DFT results

Calculations on CdHgSSe (11-20) (No. 156) (slab thickness = 4.2 Å) with HSEsol yield an ionization potential (IP) of 6.27 eV.
Calculations on the (010) surface of NbCuSn (Pnma) (5.8 Å film) with HSEsol+SOC (remark: doubtful: it includes the strain energy of another functional's geometry) yield a surface energy σ of 1.81 J m-2.
Calculations on Pb2SnSeTe2 (No. 1) with GGA-PBEsol yield a lattice parameter a of 4.441 Å, a lattice constant b of 7.679 Å and a unit-cell edge length c of 11.75 Å.
With r²SCAN+rVV10, we obtain for Ag on the Cd site in CdHg3STe3 (No. 38) (site fraction 1/4) a substitutional energy of 1.22 eV.
With r²SCAN, we obtain for Ru on the Si site (site 5 of 5) in silicon carbide (SiC) (No. 156) (site fraction 1/20) (remark: doubtful) a substitutional energy of 3.99 eV.
With GGA-PBEsol, we obtain for an ultrathin sheet of ordered In0.5Ga0.5Cl3 an electron affinity of 3.97 eV.
With r²SCAN+SOC, we obtain for KNaCu2Te2 (11-20) (No. 164) (slab thickness = 4.4 Å) (remark: doubtful: it includes the strain energy of another functional's geometry) a surface energy σ of 0.41 J m-2.
With HSE, we obtain for a neutral O vacancy (next to 1 Cd, 1 Ga and 2 In) in CdInGaO4 (Cm) (28-atom cell) a calculated widest gap in the density of states around EF of 1.532 eV and a calculated energy gap between occupied and unoccupied states of 1.532 eV.